* Os₄CrWTi₂ in I4/mmm: r2SCAN largest atomic moment 2.91 μB, magnetisation 0.33 T, size of the spin polarisation at Fermi level 43 %, lead of parallel spins over the best other order 152 meV per magnetic atom
* C15 Ir₂Y: PBE bulk modulus 198 GPa
* KAlC₂O₆ in C2/c: HSE06 computed least direct gap 7.12 eV
* PmSmN2 in R-3m, compare: mixture: RPBE (remark: 4f levels left out) volume in RPBE 16.86 Å³ per atom, formation energy in RPBE -1.272 eV per atom
* MgMnAl2O6 in R3: r²SCAN+U density 4.23 g/cm³, energy above competing phases 41 meV/atom
* Rh₃Sc₂Ge in P6₃/mmc: r2SCAN magnetic moment 0.0 μB/atom
* Ni₃Na₂KO₆ in C2/m: r²SCAN+U largest atomic moment 1.01 μB, magnetisation 0.00 T, lead of parallel spins over the best other order -5 meV per magnetic atom
* VNbO₄ in I4₁md: r²SCAN+rVV10 density 5.26 g/cm³, energy above competing phases -29 meV/atom, cohesive energy 6.72 eV/atom